DFT-r2SCAN gives Nb4Hf (C2/m, no. 12) a computed band gap of 0.00 eV. TM gives α-Sn (uniaxial strain ε = -0.8% along [001]) a density of states within about 0.2 eV of the Fermi level of 0.037 states/eV per atom, an energy relative to the unstrained cell of 0.487 meV/atom and a uniaxial stress, positive in tension of -0.427 GPa. TASK gives Zn4Pb2S5Se (R3m, no. 160) a hole mass (harmonic mean over directions) of 0.545 m_e. DFT-HSE06 gives SnCs2BrCl3I2 (Fmm2, no. 42) a computed band gap of 1.90 eV. optB86b-vdW predicts that NbWTiO9 (P3m1) has a density of states within about 0.4 eV of the Fermi level of 0.679 states/eV per atom and a largest spin moment on one atom of 0.000 μB. DFT-PBEsol gives ordered Ba0.5Sr0.5Si2 (Immm, no. 71) a computed band gap of 0.00 eV. HSE06+D3 gives AlCl3 (R-3, no. 148) a computed band gap of 6.97 eV. DFT-PBEsol gives Au3Ni (P4/mmm, no. 123) a resistivity from phonons at 300 K (in the basal plane) of 3.209 μΩ cm, a resistivity from phonons at 300 K (along c) of 3.150 μΩ cm, an electron-phonon coupling constant λ of 0.101 and an electrons' mean free path at 300 K of 32.41 nm. PET-OMAD-S (machine-learned potential) gives AgCu (R-3m) (remark: without LO-TO splitting) a highest zone-center phonon frequency of 221 cm-1. DFT-PBEsol predicts that AcScSO6 (P312) has a bulk modulus of 146 GPa. DFT-r2SCAN gives Ir4CuPd5 (P2/m) a volume of 14.3 Å³/atom. mBJ gives PbZnF6 (R-3, no. 148) a computed smallest direct gap of 3.340 eV. PET-OMat-S (machine-learned potential) predicts that Au2Ag5 (C2/m) (remark: without LO-TO splitting) has a highest zone-center phonon frequency of 145 cm-1. r2SCAN-L gives GeTiS2Se2 (P3m1, no. 156) (remark: doubtful: it includes the strain energy of another functional's geometry) a formation energy of -0.77 eV/atom. DFT-r2SCAN predicts that CuBa2O2F (R-3m, no. 166) (+1% equibiaxial strain in (0001)) has a lattice constant a of 4.266 Å, a lattice constant c of 24.62 Å, a density of 4.997 g/cm³, a mean distance to the nearest neighbour of 2.239 Å, a shortest distance from Cu to its first shell of neighbours of 1.789 Å and a longest distance from Cu to its first shell of neighbours of 1.789 Å. DFT-HSE06 predicts that zinc-blende GaN (F-43m, no. 216) (external pressure of 12 GPa) has a computed smallest direct gap of 3.407 eV. Experimentally, GaN (zincblende, F-43m) at ambient pressure has a band gap of 3.3 eV (low temperature). DFT-PBEsol predicts that Ag2SiSe3 (P2_1/c, no. 14) (-3.6% strain along the [010] axis, no transverse cell relaxation) has a lowest optical phonon at the zone centre (negative if imaginary) of 24.56 cm⁻¹. r2SCAN-L predicts that Cu4AgAl (F-43m, no. 216) has a volume of 13.5 Å³/atom. DFT-r2SCAN gives In3PdLa (I4mm, no. 107) a resistivity from phonons at 300 K (in the basal plane) of 25.74 μΩ cm, a resistivity from phonons at 300 K (along c) of 35.16 μΩ cm, an electron-phonon coupling constant λ of 0.538 and an electrons' mean free path at 300 K of 6.222 nm. DFT-HSE06 gives Al4CO4 (Cmc2_1, no. 36) a computed smallest direct gap of 5.354 eV. DFT-PBEsol predicts that ZnCd4SSe4 (Imm2) (+4.5% shear strain between [100] and [010]) has a lowest optical phonon at the zone centre (negative if imaginary) of 33.56 cm⁻¹. DFT-r2SCAN predicts that PbSi5 (Imm2) (remark: doubtful: the gap is so narrow that the bands may be crossed or inverted) has a computed band gap of 0.12 eV. rev-vdW-DF2 gives TiMo2CN2 (Cm) (remark: doubtful: it includes the strain energy of another functional's geometry) a formation energy of -0.92 eV/atom. DFT-r2SCAN gives Mn2SrP2 (P-3m1, no. 164) (remark: doubtful: it relaxed to a cell whose proportions differ from the given one's by over 8%) a formation energy of -0.84 eV/atom.